| formula | space group | method | result |
|---|---|---|---|
| LiCuIn₂Te₄ | I-4, #82 | HSE06 | computed least direct gap 1.58 eV; computed band gap with spin-orbit coupling 1.31 eV |
| CrIr₂Ag | P4/mmm, #123 | r2SCAN | largest atomic moment 2.86 μB; magnetisation 0.16 T; lead of parallel spins over the best other order -140 meV per magnetic atom |
| W₃O₈ | P-1, #2 | r2SCAN+U | density 6.60 g/cm³; energy above competing phases 77 meV/atom |
| perovskite calcium manganate | Pnma, #62 | r2SCAN | density 4.64 g/cm³; energy above competing phases 5 meV/atom; cohesive energy 5.39 eV/atom |
| Na₃CrF₄ | Pm-3m, #221 | r2SCAN+U | volume 12.8 Å³/atom |
| Sc₂Ir₅SnB₂ | P4/mbm, #127 | r2SCAN | magnetic moment 0.00 μB/atom |
| Pt₂Ga₂Te₅ | P-3m1, #164 | r2SCAN+rVV10 | volume 26.2 Å³/atom |
| Na11Cu7O12 | Cm | r2SCAN+U | gain of a spin spiral over the lowest collinear order 0.0 meV per magnetic atom; twist of the spin spiral 0 ° per nm; angle from collinear of the spiral's nearest spins that turn 0.00 ° |